Relaxed structures from a DFT study of C on Si's site near the interface of SiO2 on 4H-SiC(11-20)

They can include metastable forms and reference structures, such as a clean host or a free molecule. Learned potentials proposed many of the starting structures, and made any amorphous part.

A periodic cell (C81H4O57Si105, net moment 2 μB), relaxed in r2SCAN:
247
Lattice="10.6618 0 0 0 10.0772 0 0.455 0.5969 26.1351" pbc="T T T"
C 8.117 2.147 0.534
Si 2.804 0.146 0.644
C 2.839 2.06 0.599
Si 8.034 0.231 0.663
Si 4.572 5.176 0.718
C 4.534 7.07 0.654
C 10.026 7.22 0.719
Si 6.306 7.684 0.651
Si 1.036 2.642 0.764
Si 6.336 2.716 0.775
C 0.943 4.535 0.77
C 6.33 4.591 0.827
Si 9.927 5.353 0.805
C 1.064 9.524 0.752
Si 1.149 7.679 0.881
C 6.383 9.527 0.882
Si 0.102 0.18 2.224
Si 3.698 2.671 2.202
Si 9.036 2.739 2.159
C 3.677 4.557 2.242
C 7.246 7.124 2.226
Si 9.02 7.79 2.224
C 3.65 9.616 2.232
C 8.981 9.68 2.214
Si 5.42 0.163 2.272
C 0.129 2.066 2.261
C 5.463 2.051 2.287
C 9.027 4.63 2.286
Si 1.907 5.172 2.29
Si 7.242 5.237 2.316
Si 3.704 7.714 2.256
C 1.963 7.043 2.368
C 8.13 2.098 3.733
Si 2.777 0.172 3.771
Si 8.114 0.201 3.768
C 2.79 2.066 3.756
Si 1.011 2.69 3.803
Si 6.348 2.698 3.803
C 1.011 4.572 3.823
C 6.345 4.586 3.826
Si 4.571 5.208 3.789
Si 9.904 5.227 3.82
C 4.597 7.107 3.784
C 9.898 7.129 3.782
Si 1.02 7.73 3.826
Si 6.367 7.745 3.782
C 1.004 9.619 3.774
C 6.341 9.629 3.809
Si 0.12 0.177 5.321
Si 5.452 0.179 5.335
C 0.123 2.069 5.335
C 5.457 2.073 5.338
Si 3.678 2.693 5.309
Si 9.013 2.705 5.306
C 3.68 4.583 5.327
C 9.013 4.592 5.344
Si 1.906 5.214 5.346
C 7.243 7.114 5.327
Si 3.688 7.734 5.32
Si 9.013 7.746 5.324
C 3.673 9.623 5.316
C 9.003 9.636 5.314
Si 7.236 5.221 5.35
C 1.909 7.109 5.354
C 2.788 2.072 6.85
Si 2.787 0.177 6.856
Si 8.118 0.182 6.857
C 8.119 2.077 6.85
Si 1.011 2.697 6.875
Si 6.342 2.699 6.874
C 1.016 4.585 6.882
C 6.347 4.587 6.882
Si 4.571 5.216 6.866
Si 9.903 5.221 6.875
C 4.575 7.111 6.855
C 9.905 7.117 6.863
Si 1.019 7.738 6.879
Si 6.35 7.738 6.861
C 1.009 9.626 6.865
C 6.342 9.626 6.87
C 5.452 2.074 8.413
C 10.781 2.076 8.419
Si 3.674 2.695 8.392
Si 9.006 2.701 8.399
C 3.683 4.584 8.405
C 9.014 4.589 8.407
Si 1.908 5.217 8.417
Si 7.239 5.219 8.412
C 1.91 7.113 8.411
C 7.242 7.113 8.397
Si 3.687 7.735 8.39
Si 9.017 7.74 8.4
C 3.675 9.623 8.396
C 9.006 9.629 8.397
Si 5.452 10.256 8.405
Si 10.782 10.259 8.406
C 2.78 2.068 9.922
C 8.113 2.076 9.939
Si 4.577 5.213 9.943
Si 9.909 5.219 9.938
C 4.583 7.107 9.915
C 9.914 7.114 9.935
Si 1.024 7.74 9.945
Si 6.358 7.737 9.931
C 1.004 9.632 9.948
C 6.338 9.627 9.942
Si 2.783 10.252 9.934
Si 8.115 10.257 9.935
Si 1.006 2.7 9.966
Si 6.337 2.697 9.956
C 1.022 4.587 9.958
C 6.353 4.586 9.952
Si 3.696 7.722 11.444
C 5.437 2.076 11.499
C 10.766 2.091 11.529
Si 3.66 2.69 11.454
Si 8.996 2.701 11.477
C 3.689 4.572 11.48
C 9.027 4.589 11.473
Si 1.922 5.22 11.495
Si 7.25 5.217 11.483
C 1.921 7.114 11.474
C 7.273 7.114 11.459
Si 9.043 7.745 11.475
C 3.67 9.613 11.473
C 9 9.632 11.472
Si 5.435 10.261 11.476
Si 10.775 10.268 11.493
C 2.728 2.045 12.935
C 4.643 7.044 12.915
C 8.076 2.057 13.008
C 6.371 4.58 13.039
Si 4.59 5.168 13.025
Si 9.942 5.242 12.988
C 9.945 7.124 13.021
Si 6.377 7.748 12.97
Si 1.065 7.754 13.025
C 0.991 9.63 13.03
C 6.3 9.638 13.007
Si 2.757 10.243 13.006
Si 8.078 10.237 13.005
Si 1.01 2.735 13.082
Si 6.323 2.697 13.055
C 1.073 4.631 13.069
Si 3.85 7.69 14.41
Si 3.559 2.602 14.46
Si 8.964 2.742 14.455
C 9.028 4.622 14.496
Si 7.277 5.309 14.518
C 2.068 7.216 14.54
C 7.253 7.169 14.519
Si 9.012 7.712 14.547
C 3.716 9.532 14.492
C 8.98 9.568 14.488
Si 10.69 10.225 14.536
C 5.349 2.047 14.582
C 10.709 2.045 14.607
C 3.717 4.507 14.616
Si 1.984 5.336 14.62
Si 5.442 10.231 14.595
H 8.486 9.945 15.392
H 2.863 2.088 15.654
O 0.951 5.066 15.848
O 4.746 7.271 15.75
O 3.052 9.494 15.816
O 5.469 2.697 15.896
O 6.426 5.017 15.884
Si 10.005 5.323 15.935
O 9.692 6.934 15.874
O 0.553 9.467 15.888
O 6.188 9.476 15.855
O 0.317 2.441 16.018
O 8.427 2.352 15.972
Si 4.983 4.285 16.016
Si 6.282 7.828 15.986
Si 1.784 8.415 15.966
Si 9.655 2.815 16.957
O 9.584 4.435 17.239
O 1.702 7.588 17.338
O 6.921 7.495 17.443
O 4.361 4.582 17.466
O 9.627 2.064 18.35
Si 1.766 7.767 18.935
Si 7.16 8.153 18.916
O 8.621 8.874 18.948
Si 4.589 4.231 19.019
O 5.858 9.103 19.149
O 3.353 7.96 19.234
O 4.192 2.706 19.312
O 0.673 8.914 19.305
O 6.149 4.384 19.398
O 3.614 10.364 19.645
O 1.394 6.447 19.803
Si 9.308 2.096 19.93
O 3.687 5.183 19.933
Si 4.41 9.004 19.863
Si 9.874 9.192 19.952
O 7.77 2.473 20.216
O 7.171 7.123 20.153
Si 3.384 1.719 20.276
O 1.821 2.095 20.275
O 9.732 0.64 20.439
O 10.187 3.183 20.727
Si 6.909 3.749 20.684
Si 2.431 5.687 20.801
Si 1.002 2.998 21.329
O 7.787 4.926 21.345
O 9.796 8.334 21.317
O 4.635 8.652 21.43
O 1.667 4.456 21.493
Si 7.155 6.388 21.592
O 3.868 1.701 21.822
O 5.821 3.365 21.807
O 3 6.641 21.978
O 5.634 6.34 22.155
Si 4.394 7.359 22.383
O 6.304 1.014 22.574
O 8.024 9.754 22.621
Si 5.156 2.184 22.657
O 8.038 7.116 22.735
Si 8.992 8.409 22.707
O 1.015 2.279 22.791
C 6.902 10.122 23.254
O 4.34 7.845 23.91
O 10.063 8.387 23.913
O 10.201 3.977 24.024
O 4.671 2.694 24.101
Si 0.936 3.162 24.143
O 8.312 2.112 24.157
O 2.373 3.929 24.295
O 6.473 9.631 24.258
O 7.629 4.662 24.394
Si 8.804 3.53 24.769
Si 3.748 3.564 25.125
Si 3.959 8.352 25.381
Si 10.25 9.004 25.397
O 4.393 5.017 25.52
Si 7.746 5.831 25.537
O 7.484 7.439 25.52
O 0.915 9.986 25.537
O 3.916 9.996 25.509
O 9.05 10.058 25.54
O 0.765 2.497 25.616
O 9.357 5.582 25.732
O 2.455 7.771 25.699
H 6.051 2.811 25.755
H 1.928 5.524 26.033

A periodic cell (C81H4O57Si105, charge +1, net moment 1 μB), relaxed in r2SCAN:
247
Lattice="10.6618 0 0 0 10.0772 0 0.455 0.5969 26.1351" pbc="T T T"
C 8.157 2.16 0.505
Si 6.224 7.402 0.485
Si 2.797 0.124 0.647
C 2.822 2.041 0.61
C 4.453 6.965 0.649
Si 8.127 0.298 0.723
Si 4.522 5.103 0.728
C 10.006 7.204 0.695
Si 1.02 2.624 0.775
Si 6.326 2.651 0.799
C 0.918 4.518 0.756
C 6.304 4.519 0.818
Si 9.896 5.333 0.76
C 1.06 9.505 0.759
C 6.363 9.885 0.805
Si 1.136 7.657 0.865
C 7.2 7.132 2.11
Si 0.112 0.168 2.241
Si 3.675 2.654 2.222
Si 9.034 2.754 2.154
Si 3.685 7.679 2.25
Si 8.997 7.779 2.192
C 3.642 9.586 2.223
C 8.996 9.672 2.228
Si 5.382 0.186 2.302
C 0.116 2.056 2.265
C 5.442 2.057 2.315
C 3.646 4.523 2.252
C 9.01 4.638 2.259
Si 1.88 5.153 2.286
Si 7.221 5.219 2.29
C 1.94 7.024 2.352
C 8.12 2.1 3.714
Si 6.342 7.739 3.735
Si 2.769 0.151 3.777
Si 8.107 0.202 3.772
C 2.775 2.044 3.759
Si 0.999 2.68 3.809
Si 6.34 2.705 3.814
C 0.991 4.563 3.816
C 6.335 4.592 3.811
Si 4.554 5.195 3.789
Si 9.887 5.226 3.806
C 4.581 7.091 3.768
C 9.87 7.126 3.755
Si 1 7.717 3.815
C 1 9.604 3.776
C 6.334 9.621 3.788
Si 0.112 0.171 5.324
Si 5.448 0.171 5.331
C 0.112 2.062 5.332
C 5.451 2.068 5.334
Si 3.67 2.682 5.311
Si 9.004 2.702 5.3
C 3.668 4.573 5.321
C 9.001 4.589 5.327
Si 1.893 5.206 5.341
Si 7.226 5.222 5.338
C 1.895 7.101 5.337
C 7.229 7.114 5.283
Si 3.676 7.724 5.312
Si 8.998 7.744 5.308
C 3.671 9.613 5.31
C 8.994 9.634 5.306
C 2.781 2.066 6.846
C 8.113 2.075 6.84
C 4.566 7.104 6.84
C 9.894 7.114 6.843
Si 6.341 7.734 6.839
Si 2.781 0.171 6.854
Si 8.112 0.18 6.853
Si 1.004 2.692 6.874
Si 6.337 2.697 6.872
C 1.007 4.58 6.873
C 6.34 4.586 6.867
Si 4.563 5.21 6.862
Si 9.895 5.218 6.864
Si 1.01 7.732 6.869
C 1.004 9.62 6.858
C 6.337 9.621 6.858
C 5.447 2.072 8.405
C 10.777 2.073 8.413
Si 3.669 2.692 8.389
Si 9.002 2.699 8.392
C 3.677 4.581 8.398
C 9.009 4.587 8.394
Si 1.903 5.214 8.41
Si 7.234 5.217 8.401
C 1.904 7.11 8.397
C 7.236 7.111 8.373
Si 3.681 7.732 8.381
Si 9.01 7.738 8.387
C 3.672 9.62 8.387
C 9.002 9.627 8.386
Si 5.448 10.253 8.397
Si 10.778 10.256 8.402
C 2.777 2.067 9.916
C 8.11 2.075 9.929
Si 6.334 2.697 9.949
C 1.019 4.586 9.95
C 6.35 4.585 9.94
Si 4.574 5.213 9.937
Si 9.906 5.219 9.927
C 4.58 7.106 9.903
C 9.911 7.114 9.919
Si 1.02 7.739 9.934
Si 6.355 7.737 9.915
C 1.002 9.63 9.94
C 6.336 9.626 9.929
Si 2.78 10.251 9.929
Si 8.113 10.257 9.927
Si 1.004 2.699 9.96
Si 3.66 2.691 11.449
C 7.272 7.114 11.44
Si 3.695 7.723 11.434
C 5.435 2.077 11.491
C 10.766 2.091 11.521
Si 8.996 2.703 11.466
C 3.688 4.573 11.476
C 9.027 4.59 11.461
Si 1.922 5.221 11.487
Si 7.249 5.218 11.47
C 1.92 7.114 11.461
Si 9.042 7.747 11.46
C 3.669 9.614 11.464
C 8.999 9.633 11.461
Si 5.434 10.262 11.465
Si 10.774 10.269 11.485
C 2.731 2.049 12.932
C 4.644 7.046 12.904
C 8.075 2.06 12.996
Si 6.323 2.701 13.046
C 6.372 4.583 13.029
Si 4.591 5.17 13.023
Si 9.946 5.245 12.975
C 9.947 7.127 13.005
Si 1.067 7.756 13.013
Si 6.377 7.751 12.95
C 0.992 9.633 13.022
C 6.3 9.641 12.993
Si 2.759 10.246 12.998
Si 8.078 10.24 12.993
Si 1.012 2.737 13.073
C 1.077 4.634 13.062
Si 8.965 2.746 14.437
Si 3.854 7.694 14.4
Si 3.561 2.607 14.46
C 9.033 4.627 14.483
Si 7.283 5.314 14.501
C 2.071 7.22 14.53
C 7.258 7.174 14.495
Si 9.016 7.719 14.528
C 3.719 9.536 14.483
C 8.982 9.573 14.476
Si 10.691 10.229 14.527
C 10.709 2.049 14.595
C 5.351 2.053 14.575
C 3.723 4.512 14.628
Si 1.987 5.34 14.615
Si 5.443 10.238 14.581
H 8.486 9.947 15.38
H 2.867 2.088 15.655
O 4.756 7.277 15.741
O 0.953 5.077 15.844
O 3.056 9.498 15.809
O 6.195 9.485 15.839
O 5.481 2.698 15.893
O 6.443 5.024 15.874
Si 10.007 5.336 15.919
O 9.694 6.946 15.86
Si 1.787 8.421 15.95
O 0.554 9.472 15.883
O 8.426 2.362 15.958
O 0.319 2.453 16.004
Si 5.005 4.287 16.02
Si 6.293 7.839 15.954
Si 9.655 2.838 16.928
O 9.58 4.452 17.227
O 1.716 7.594 17.328
O 6.96 7.523 17.408
O 4.455 4.582 17.509
O 9.623 2.091 18.329
Si 1.812 7.766 18.918
Si 7.202 8.199 18.86
O 8.666 8.922 18.93
Si 4.69 4.243 19.057
O 5.903 9.152 19.112
O 3.408 7.947 19.208
O 4.42 2.685 19.348
O 0.729 8.924 19.31
O 6.225 4.468 19.518
O 3.631 10.363 19.602
O 1.447 6.452 19.803
Si 4.453 9.014 19.816
Si 9.401 2.158 19.911
Si 9.928 9.245 19.913
O 3.717 5.122 19.978
O 7.199 7.163 20.094
Si 3.551 1.715 20.268
O 2.021 2.192 20.307
O 7.893 2.562 20.325
O 9.791 0.691 20.423
O 10.336 3.218 20.674
Si 7.03 3.846 20.774
Si 2.478 5.711 20.818
Si 1.123 3.037 21.334
O 9.822 8.442 21.318
O 7.867 5.06 21.432
O 4.689 8.689 21.39
O 1.713 4.513 21.577
Si 7.167 6.515 21.562
O 4.117 1.598 21.794
O 6.032 3.347 21.948
O 3.039 6.7 21.972
O 5.655 6.375 22.127
Si 4.433 7.418 22.363
Si 5.234 2.228 22.739
O 7.939 7.404 22.677
Si 9.059 8.537 22.71
O 1.098 2.248 22.766
O 8.283 10.039 22.847
O 6.364 0.993 23.064
C 7.633 0.971 23.28
O 8.239 1.929 23.849
O 4.412 7.92 23.893
O 10.08 8.401 23.932
O 10.096 3.708 23.988
O 4.606 2.718 24.112
Si 0.926 3.074 24.148
O 2.308 3.926 24.321
O 7.602 4.414 24.398
Si 8.751 3.297 24.792
Si 3.683 3.56 25.151
O 7.337 7.199 25.322
Si 3.929 8.324 25.372
Si 10.25 9.012 25.422
O 4.354 4.997 25.507
Si 7.726 5.636 25.491
O 0.91 9.988 25.54
O 3.904 9.97 25.509
O 0.765 2.444 25.632
O 9.051 10.085 25.573
O 9.348 5.545 25.663
O 2.416 7.761 25.653
H 6.055 2.743 25.766
H 1.91 5.507 26.024
O 6.597 9.516 25.995

A periodic cell (C81H4O57Si105), relaxed in r2SCAN:
247
Lattice="10.6618 0 0 0 10.0772 0 0.455 0.5969 26.1351" pbc="T T T"
C 8.089 2.127 0.483
Si 2.812 0.132 0.648
Si 7.899 0.209 0.565
C 2.822 2.052 0.601
Si 6.298 2.697 0.747
Si 4.558 5.161 0.73
C 4.515 7.033 0.663
C 10.034 7.2 0.719
Si 6.293 7.62 0.669
Si 1.019 2.619 0.778
C 0.925 4.514 0.768
C 6.323 4.58 0.835
Si 9.909 5.337 0.787
C 1.081 9.504 0.75
C 6.302 9.469 0.793
Si 1.159 7.657 0.877
Si 9.01 2.715 2.12
Si 0.084 0.155 2.212
Si 3.692 2.644 2.201
C 3.668 4.528 2.245
C 7.243 7.101 2.225
Si 9.014 7.795 2.213
C 3.637 9.598 2.236
C 8.979 9.671 2.173
Si 5.423 0.109 2.256
C 0.109 2.045 2.257
C 5.454 2.006 2.255
C 9.015 4.61 2.265
Si 1.897 5.148 2.288
Si 7.236 5.221 2.315
Si 3.695 7.696 2.259
C 1.958 7.017 2.365
Si 8.115 0.176 3.725
C 8.12 2.077 3.706
Si 2.765 0.151 3.767
C 2.777 2.045 3.75
Si 0.996 2.668 3.794
Si 6.34 2.668 3.777
C 1 4.551 3.817
C 6.335 4.559 3.817
Si 4.564 5.186 3.786
Si 9.893 5.21 3.801
C 4.592 7.084 3.782
C 9.889 7.111 3.77
Si 1.008 7.713 3.818
Si 6.361 7.723 3.776
C 0.996 9.601 3.768
C 6.337 9.6 3.793
Si 0.109 0.157 5.308
Si 5.449 0.156 5.316
C 0.112 2.05 5.327
C 5.449 2.051 5.319
Si 3.67 2.673 5.298
Si 9.001 2.684 5.282
C 3.671 4.564 5.323
C 9.004 4.572 5.329
Si 1.897 5.196 5.337
Si 7.228 5.199 5.338
C 1.902 7.091 5.345
C 7.237 7.092 5.319
Si 3.68 7.716 5.312
Si 9.005 7.729 5.309
C 3.668 9.604 5.309
C 8.992 9.619 5.296
Si 2.78 0.16 6.845
Si 8.111 0.166 6.837
C 2.78 2.056 6.842
C 8.112 2.061 6.835
C 4.569 7.094 6.848
Si 6.344 7.721 6.849
Si 1.002 2.68 6.862
Si 6.335 2.681 6.855
C 1.008 4.569 6.874
C 6.339 4.569 6.873
Si 4.564 5.199 6.858
Si 9.895 5.205 6.858
C 9.898 7.101 6.852
Si 1.012 7.722 6.867
C 1.002 9.61 6.855
C 6.335 9.609 6.858
C 5.445 2.06 8.4
C 10.775 2.062 8.41
Si 3.667 2.682 8.38
Si 8.999 2.687 8.381
C 3.677 4.571 8.399
C 9.008 4.575 8.395
Si 1.902 5.204 8.405
Si 7.233 5.205 8.399
C 1.905 7.1 8.402
C 7.237 7.099 8.387
Si 3.681 7.721 8.38
Si 9.011 7.727 8.385
C 3.67 9.61 8.388
C 9 9.616 8.383
Si 5.447 10.242 8.389
Si 10.776 10.245 8.392
C 2.775 2.058 9.915
C 8.107 2.065 9.926
Si 6.331 2.687 9.941
C 6.348 4.575 9.942
Si 4.572 5.203 9.933
Si 9.904 5.209 9.923
C 4.578 7.097 9.908
C 9.909 7.104 9.923
Si 1.019 7.73 9.933
Si 6.353 7.727 9.917
C 0.999 9.621 9.939
C 6.333 9.617 9.93
Si 2.778 10.242 9.923
Si 8.11 10.247 9.919
Si 1.001 2.689 9.952
C 1.017 4.577 9.95
Si 3.656 2.682 11.443
C 7.269 7.106 11.448
Si 3.692 7.715 11.434
C 5.432 2.069 11.489
C 10.762 2.083 11.519
Si 8.992 2.694 11.461
C 3.685 4.564 11.476
C 9.024 4.582 11.462
Si 1.919 5.212 11.484
Si 7.246 5.21 11.469
C 1.918 7.106 11.466
Si 9.039 7.738 11.459
C 3.666 9.606 11.465
C 8.996 9.625 11.46
Si 5.431 10.254 11.461
Si 10.771 10.261 11.479
C 2.727 2.042 12.931
C 4.639 7.04 12.909
C 8.071 2.053 12.996
Si 6.318 2.694 13.042
C 6.368 4.576 13.03
Si 4.587 5.164 13.02
Si 9.942 5.238 12.973
C 9.944 7.12 13.008
Si 1.063 7.75 13.014
Si 6.373 7.744 12.954
C 0.988 9.626 13.02
C 6.296 9.635 12.994
Si 2.755 10.239 12.996
Si 8.074 10.233 12.989
Si 1.008 2.731 13.067
C 1.073 4.628 13.062
Si 8.961 2.74 14.437
Si 3.85 7.688 14.404
Si 3.556 2.602 14.456
C 9.029 4.621 14.483
Si 7.278 5.309 14.502
C 2.067 7.215 14.537
C 7.253 7.169 14.503
Si 9.011 7.713 14.528
C 3.714 9.53 14.484
C 8.978 9.567 14.474
Si 10.687 10.225 14.52
C 5.346 2.049 14.574
C 10.705 2.045 14.591
C 3.718 4.506 14.625
Si 1.983 5.335 14.613
Si 5.439 10.233 14.579
H 8.483 9.943 15.377
H 2.864 2.084 15.652
O 4.752 7.275 15.747
O 0.949 5.072 15.844
O 3.052 9.493 15.812
O 6.191 9.484 15.84
O 5.476 2.695 15.892
O 6.438 5.018 15.875
Si 10.003 5.332 15.917
O 9.69 6.941 15.861
O 0.55 9.475 15.879
O 0.319 2.449 16
O 8.427 2.355 15.96
Si 4.997 4.284 16.018
Si 6.289 7.837 15.963
Si 1.779 8.42 15.955
Si 9.658 2.833 16.929
O 9.578 4.448 17.224
O 1.685 7.613 17.344
O 6.951 7.531 17.421
O 4.437 4.592 17.498
O 9.639 2.095 18.333
Si 1.77 7.801 18.935
Si 7.179 8.224 18.873
O 8.634 8.968 18.931
Si 4.667 4.282 19.056
O 5.868 9.162 19.102
O 3.364 7.992 19.219
O 0.682 8.955 19.324
O 4.387 2.73 19.357
O 6.202 4.519 19.504
O 3.622 10.404 19.595
O 1.413 6.489 19.822
Si 4.424 9.046 19.825
Si 9.386 2.194 19.913
Si 9.883 9.28 19.939
O 3.689 5.18 19.951
O 7.195 7.209 20.12
Si 3.53 1.75 20.28
O 1.995 2.211 20.319
O 7.874 2.62 20.279
O 9.751 0.728 20.444
O 10.322 3.254 20.671
Si 7.008 3.892 20.761
Si 2.46 5.747 20.823
Si 1.104 3.066 21.348
O 9.758 8.476 21.335
O 7.855 5.096 21.423
O 4.665 8.718 21.393
O 1.709 4.54 21.572
Si 7.16 6.55 21.587
O 4.104 1.626 21.794
O 5.998 3.391 21.916
O 3.026 6.732 21.975
O 5.637 6.401 22.117
Si 4.421 7.447 22.375
Si 5.228 2.263 22.734
O 7.913 7.43 22.72
O 1.068 2.292 22.778
Si 9.039 8.569 22.761
O 8.283 10.069 22.926
O 6.361 1.032 22.994
C 7.615 1.026 23.294
O 8.214 2.044 23.755
O 4.423 7.937 23.902
O 10.118 8.367 23.923
O 10.081 3.761 24.02
O 4.583 2.782 24.081
Si 0.904 3.113 24.17
O 2.294 3.958 24.335
O 7.606 4.561 24.41
Si 8.7 3.368 24.791
Si 3.686 3.605 25.161
Si 3.965 8.342 25.396
Si 10.28 8.985 25.425
O 4.336 5.056 25.522
Si 7.738 5.781 25.536
O 7.424 7.396 25.474
O 0.943 9.963 25.527
O 3.938 9.984 25.512
O 9.079 10.033 25.511
O 0.76 2.446 25.634
O 6.761 0.853 25.747
H 5.945 3.047 25.707
O 9.357 5.594 25.684
O 2.46 7.754 25.677
H 1.914 5.509 26.037

A periodic cell (C81H4O57Si105, charge -1, net moment 1 μB), relaxed in r2SCAN:
247
Lattice="10.6618 0 0 0 10.0772 0 0.455 0.5969 26.1351" pbc="T T T"
C 8.119 2.1 0.53
C 2.86 2.055 0.59
Si 6.31 7.63 0.648
Si 2.824 0.145 0.65
Si 8.038 0.194 0.655
Si 4.577 5.157 0.719
C 4.535 7.047 0.666
C 10.056 7.202 0.72
Si 1.048 2.618 0.755
Si 6.344 2.678 0.783
C 0.946 4.513 0.769
C 6.338 4.556 0.822
Si 9.929 5.337 0.78
C 1.088 9.509 0.754
Si 1.169 7.664 0.881
C 6.381 9.484 0.861
Si 9.027 2.708 2.133
Si 0.11 0.162 2.22
Si 3.708 2.651 2.199
C 3.685 4.535 2.248
C 7.259 7.095 2.221
Si 9.036 7.767 2.213
C 3.658 9.597 2.241
C 8.987 9.655 2.218
Si 5.43 0.131 2.267
C 0.133 2.046 2.257
C 5.468 2.021 2.295
C 9.032 4.605 2.271
Si 1.911 5.148 2.287
Si 7.249 5.206 2.306
Si 3.71 7.694 2.261
C 1.973 7.02 2.372
C 8.138 2.076 3.734
Si 2.782 0.152 3.775
Si 8.123 0.181 3.767
C 2.792 2.046 3.757
Si 1.011 2.667 3.798
Si 6.356 2.672 3.804
C 1.015 4.55 3.823
C 6.351 4.563 3.826
Si 4.577 5.186 3.791
Si 9.905 5.202 3.808
C 4.606 7.085 3.789
C 9.903 7.105 3.782
Si 1.024 7.707 3.826
Si 6.377 7.72 3.779
C 1.009 9.598 3.777
C 6.35 9.603 3.808
Si 0.124 0.156 5.323
Si 5.458 0.157 5.334
C 0.127 2.048 5.338
C 5.461 2.051 5.342
Si 3.681 2.671 5.309
Si 9.015 2.681 5.304
C 3.684 4.562 5.331
C 9.017 4.57 5.343
Si 1.908 5.191 5.347
Si 7.24 5.197 5.349
C 7.248 7.091 5.329
Si 3.693 7.713 5.322
Si 9.018 7.723 5.323
C 3.678 9.602 5.321
C 9.007 9.614 5.318
C 1.913 7.088 5.357
Si 2.79 0.157 6.861
Si 8.122 0.162 6.861
C 2.79 2.052 6.855
C 8.123 2.057 6.857
Si 1.012 2.675 6.879
Si 6.345 2.678 6.878
C 1.018 4.564 6.886
C 6.349 4.566 6.885
Si 4.573 5.195 6.87
Si 9.904 5.199 6.876
C 4.578 7.09 6.86
C 9.907 7.096 6.868
Si 1.022 7.717 6.882
Si 6.354 7.717 6.863
C 1.012 9.606 6.87
C 6.345 9.605 6.873
C 5.453 2.054 8.419
C 10.783 2.056 8.427
Si 3.674 2.675 8.399
Si 9.007 2.68 8.408
C 3.684 4.565 8.411
C 9.016 4.569 8.412
Si 1.908 5.197 8.423
Si 7.239 5.199 8.417
C 1.911 7.094 8.417
C 7.243 7.093 8.402
Si 3.688 7.715 8.396
Si 9.018 7.72 8.406
C 3.676 9.604 8.402
C 9.007 9.609 8.404
Si 5.454 10.236 8.409
Si 10.783 10.239 8.413
C 2.78 2.05 9.929
Si 9.908 5.199 9.947
C 4.582 7.089 9.921
C 9.913 7.095 9.942
Si 6.359 7.719 9.938
C 6.338 9.608 9.947
Si 2.782 10.234 9.942
Si 8.116 10.238 9.945
C 8.114 2.057 9.952
Si 1.005 2.68 9.979
Si 6.337 2.679 9.966
C 1.021 4.568 9.965
C 6.352 4.567 9.958
Si 4.576 5.194 9.951
Si 1.023 7.721 9.953
C 1.004 9.613 9.957
C 5.436 2.059 11.51
C 10.764 2.073 11.545
Si 3.658 2.672 11.466
Si 8.994 2.683 11.5
C 3.687 4.554 11.488
C 9.025 4.571 11.482
Si 1.918 5.2 11.506
Si 7.248 5.199 11.492
C 1.919 7.096 11.482
C 7.271 7.096 11.465
Si 3.695 7.705 11.452
Si 9.042 7.727 11.486
C 3.668 9.596 11.479
C 8.998 9.614 11.482
Si 5.435 10.244 11.483
Si 10.772 10.251 11.506
C 2.723 2.03 12.945
C 4.641 7.028 12.92
C 8.079 2.042 13.037
C 6.369 4.565 13.046
Si 4.587 5.151 13.037
Si 9.936 5.22 13.005
C 9.942 7.105 13.03
Si 1.061 7.736 13.037
Si 6.376 7.731 12.979
C 0.986 9.614 13.041
C 6.297 9.623 13.012
Si 2.751 10.227 13.015
Si 8.076 10.222 13.022
Si 1.002 2.716 13.112
Si 6.325 2.683 13.071
C 1.069 4.613 13.077
Si 3.845 7.674 14.416
Si 3.555 2.591 14.472
Si 8.961 2.721 14.51
C 9.022 4.602 14.51
Si 7.275 5.292 14.531
C 2.066 7.196 14.547
C 7.25 7.154 14.526
C 3.709 9.516 14.496
C 8.977 9.547 14.501
C 5.341 2.038 14.593
C 3.712 4.493 14.623
Si 1.978 5.317 14.631
Si 9.013 7.69 14.564
Si 5.433 10.221 14.599
Si 10.686 10.211 14.558
C 10.706 2.029 14.655
H 8.486 9.926 15.406
H 2.85 2.076 15.661
O 4.744 7.26 15.751
O 3.046 9.473 15.819
O 6.184 9.469 15.849
O 5.449 2.684 15.91
O 0.946 5.038 15.851
O 6.417 5.001 15.889
O 9.693 6.906 15.88
O 0.548 9.435 15.896
O 8.421 2.333 16.018
Si 4.971 4.277 16.038
Si 9.998 5.288 15.96
Si 6.278 7.823 15.991
Si 1.78 8.388 15.981
O 0.296 2.409 16.068
Si 9.634 2.77 17.066
O 9.57 4.417 17.255
O 1.7 7.557 17.348
O 6.914 7.52 17.446
O 4.34 4.612 17.469
O 9.632 2.061 18.459
Si 1.748 7.847 18.939
Si 7.152 8.271 18.881
O 8.621 8.966 18.863
Si 4.566 4.363 19.052
O 5.831 9.213 19.066
O 3.339 8.059 19.202
O 0.665 9.021 19.209
O 4.395 2.793 19.349
O 6.041 4.803 19.496
O 3.601 10.479 19.613
O 7.738 2.933 19.757
Si 4.397 9.114 19.819
O 3.483 5.182 19.888
O 1.34 6.604 19.892
Si 9.871 9.288 19.884
Si 9.16 2.194 20.123
O 7.157 7.326 20.166
Si 3.513 1.837 20.291
O 1.985 2.327 20.296
O 9.711 0.694 20.415
Si 6.938 4.023 20.625
O 10.247 3.282 20.659
Si 2.357 5.784 20.859
O 9.818 8.412 21.249
Si 1.018 3.109 21.318
O 7.836 5.159 21.359
O 4.626 8.749 21.381
O 1.58 4.602 21.616
Si 7.189 6.614 21.608
O 4.059 1.72 21.807
O 5.898 3.525 21.763
O 8.384 2.124 21.924
O 3.037 6.725 21.992
O 5.668 6.468 22.166
Si 4.423 7.474 22.359
Si 5.322 2.307 22.629
O 7.988 7.464 22.722
Si 9.08 8.667 22.669
O 6.457 1.155 22.772
C 7.886 1.337 22.824
O 1.051 2.305 22.75
O 8.387 10.099 22.831
O 4.407 7.969 23.896
O 10.163 8.406 23.871
O 4.699 2.827 24.044
O 8.113 1.88 24.138
Si 0.909 3.107 24.143
O 10.092 3.767 24.063
O 2.32 3.934 24.327
O 7.618 4.534 24.428
Si 8.685 3.274 24.732
Si 3.738 3.587 25.094
Si 3.979 8.355 25.386
Si 10.293 8.97 25.373
O 4.359 5.043 25.527
Si 7.766 5.764 25.511
O 7.425 7.383 25.485
O 0.945 9.968 25.542
O 3.975 9.999 25.534
O 0.798 2.435 25.624
O 9.066 9.978 25.573
O 9.377 5.637 25.688
O 2.479 7.768 25.692
H 6.039 2.767 25.776
H 1.935 5.504 26.035
